Calculated properties

compound, symmetry, system, method, result
tantalum oxytriiodide (TaOI₃), No. 12, -, r2SCAN+rVV10, average volume per atom 31.0 Å^3/atom
InTh₃, No. 91, -, DFT (r2SCAN), average volume per atom 30.4 Å^3/atom
Fe₂GdH₆, No. 216, -, DFT (r2SCAN), maximum on-site magnetic moment 6.90 μB; saturation magnetic polarisation Js 0.64 T; magnetic energy difference ΔE = E_other − EFM (lowest-energy other order) -18 meV per magnetic atom
P3-type sodium cobalt oxide, -, -, r2SCAN+U, crystallographic density Dx 5.02 g/cm3; signed distance to the hull of all other phases (positive above) 35 meV/atom
LiScO2, I41/amd, "gap: HSE06, wavelength: 589, thickness: 500", "r2SCAN+rVV10 with independent particles and HSE06's gap, at long wavelengths", static refractive index in the independent-particle approximation 1.91; static birefringence Δn (IPA) 0.009
BaNa₄P₂, No. 166, -, r2SCAN+rVV10 with independent particles and HSE06's gap, high-frequency dielectric constant ε∞ in the independent-particle approximation 7.06; spread of the absorption onset energy E_onset between polarisations 0.05 eV; optical absorption coefficient α at 589 nm 5.47 per μm
In₂Na, No. 63, -, DFT (r2SCAN), "r2SCAN square-wire resistivity ρ (w = 8 nm, T = 300 K) 34.4 micro-ohm cm"
SnLiP, No. 166, -, DFT (r2SCAN), enthalpy of formation -0.34 eV per atom
ThSi2-type BaGe2, I41/amd, -, "r2SCAN, from the optical spectrum", plasma frequency of the conduction electrons 2.75 eV
BaPdS2, Cmcm, temperature: 300, Boltzmann equation in PET-MAD (on a structure that the potential relaxed and DFT didn't), "MFP below which phonons contribute 50% of κ_lat at 300 K (ML potential, BTE) 9.6 nm"
VNbAs, No. 62, -, DFT (r2SCAN), average volume per atom 15.2 Å^3/atom
NbZr, No. 129, -, DFT (r2SCAN), crystallographic density Dx 7.43 g/cm3; E_coh 6.01 eV per atom; total density of states (TDOS) at EF 1.384 per eV per atom